PBEsol ΔSCF on r²SCAN+rVV10 geometries run on hydroxylated monoclinic HfO2 (-111) facet with 2.3 terminal OH and 2.3 μ-OH groups per nm², Cl atom (bonded to Ta; Cl-Ta 2.32 Å; one of 2 alike) of intact adsorbed TaCl5, coverage 0.76 per nm² (remark: not checked against measurements; a bond of the surface opens) finished: Cl 2p3/2 binding energy shift vs. Ta-bonded Cl in gaseous TaCl5 (Cl–Ta bond length 2.32 Å) = -1.53 eV
ωB97X-D3(BJ) run on gas-phase reaction Al(CH3)3 + HOSiH2OSiH2OH → Al(OSiH2OSiH2OH)(CH3)2 + CH4, second reactant: a molecular model of a pair of neighbouring silanols; surface modeled: silica (remark: the new group bends back onto the metal, which a surface may not allow) finished: length of the newly formed Al–O bond in the first product = 1.75 Å, Al-O Mayer BO (bond formed, product 1) = 0.94, length of the newly formed H–O bond in the first product = 0.97 Å, H-O Mayer BO (bond formed, product 1) = 0.90, net atomic charge of Al in the first product by Hirshfeld partitioning = 0.52 e
r²SCAN ΔSCF on r²SCAN+rVV10 geometries run on clean Rh(111) surface, N atom (bonded to 3 Rh of the surface) of reacted NF3 (split into N (on Rh) and 3 × F (on Rh)), coverage 1.01 per nm² (remark: its lab check passed, but had no case like this; other products may be lower) finished: nitrogen 1s electron binding energy below the Fermi level after calibration against a single experimental peak = 397.33 eV
r²SCAN run on amorphous Ga2O3, O atom (bonded to 3 Ga; 2.98 Å from the defect) at an O vacancy (charge 0; the missing O was bonded to 3 Ga; nearest metals Ga at 1.6 Å, Ga at 1.6 Å, Ga at 3.0 Å, Ga at 3.1 Å and Ga at 3.8 Å) (remark: not checked against measurements; a learned potential made the glass; with the core hole its sign may differ) finished: initial-state oxygen 1s core-electron binding energy minus its mean value in the film without defects = 0.37 eV, ΔEB(O 1s, initial state) with respect to the same site in the defect-free cell = -0.14 eV
r²SCAN+rVV10 run on slab model of the orthorhombic Pca21 Hf0.5Zr0.5O2 (001) surface (free-standing, 6 cation layers), polar axis c, Hf and Zr in alternate planes, with 1 × (NH2⁻ added on the positive face and H⁺ added on the negative face) per 26 Å² cell (remark: not checked against measurements) finished: tensile surface stress along the 5.04 Å in-plane lattice vector (compression negative) = 1.76 N/m, surface stress in the in-plane direction orthogonal to the 5.04 Å edge of the surface cell (positive values tensile) = -0.76 N/m, absolute off-diagonal component of the surface stress tensor, with one axis along the 5.04 Å cell edge = 1.53 N/m
RPBE on rescaled r²SCAN geometries run on hexagonal hafnium (P63/mmc, No. 194), one nitrogen atom captured by a single vacancy, N next to 5 Hf, including the vacancy's formation, N taken from NH3 with release of H2 (remark: not checked against measurements; a site further from the vacancy may bind it more) finished: solution energy E_sol excluding zero-point energy = 0.07 eV, solution energy with zero-point vibrational energy (ZPVE) evaluated at the r2SCAN level = -0.35 eV
r²SCAN on HSE06 geometries run on alpha-quartz silica, carbon–vacancy complex (C_Si–v_Si), charge -3, spin 1/2, about C1 symmetry, nucleus: O with 1 Si at 1.60 Å, with the most spin (remark: HSE06, which gave the structure, may spread the hole too far) finished: CQ(¹⁷O) = -9.23 MHz, N↑ − N↓ in the atom's Voronoi cell = 0.580 electrons
r²SCAN+rVV10 run on bare C54-TiSi2(001), reaction HfCl4 → HfCl3* + Cl* at a full inhibitor layer of ethanol (bound by EtOH → C2H5O* + H*; 5.1 per nm²), less one molecule per cell,, 1.57 nm² cell (remark: not checked against measurements; the inhibitors move aside, over an unknown barrier; the slab has a lower form) finished: reaction energy to the adsorbed products, relative to the separated reactants = -1.22 eV
PBEsol on HSE06 geometries run on amorphous HfO2 on amorphous In3GaZn2O8, O vacancy with added H (charge +1; 0.4 Å into the amorphous HfO2 from the interface; nearest its centre are H at 0.0 Å, O at 1.0 Å and O at 1.8 Å) in a stack (remark: atoms' shifts narrowly missed their lab check; one small model of the interface; atoms move off their sites; the passivant doesn't stay bonded at the defect) finished: defect-induced initial-state Hf 4f CLS of a single atom at 2.5 Å from the centre of the defect = 0.43 eV, defect-induced initial-state Hf 4f CLS of a single atom at 2.8 Å from the centre of the defect = 0.24 eV, defect-induced initial-state Zn 2p CLS of a single atom at 3.1 Å from the centre of the defect = 0.83 eV, change in O 1s binding energy on introducing the defect (initial-state model, single atom, lower in value of 2 kinds of site 3.1 Å from the defect centre) = 0.06 eV, initial-state O 1s core-electron binding energy shift (ΔCEBE) induced by the defect on one atom lying 3.1 Å from its centre, the higher in value of 2 classes at that radius = 0.18 eV, defect-induced initial-state In 3d CLS of a single atom at 3.1 Å from the centre of the defect = 0.13 eV
r²SCAN-D4//ωB97X-D3(BJ) run on the gas-phase dissociative ionization e⁻ + TeEtCl → TeCl⁺ + C2H5 + 2 e⁻ (remark: not checked against measurements) finished: thermochemical threshold at 0 K = 10.75 eV
optB88-vdW//rev-vdW-DF2 run on *CH3CH2C(O)CHCHCCH + *O → *CH3CHC(O)CHCHCCH + *OH on Mo(110) (remark: not checked against measurements) finished: ΔE_rxn (species adsorbed separately) = 0.82 eV
HSE06 run on SrAu2In2 (Pnma), r2SCAN structure, axes b < a < c finished: G/A (ballistic) across (001) = 0.290 ×10¹⁵ S/m², G/A (ballistic) across (100) = 0.330 ×10¹⁵ S/m², G/A (ballistic) across (010) = 0.447 ×10¹⁵ S/m², G/A (ballistic) across (110) = 0.428 ×10¹⁵ S/m², G/A (ballistic) across (101) = 0.324 ×10¹⁵ S/m², G/A (ballistic) across (011) = 0.434 ×10¹⁵ S/m²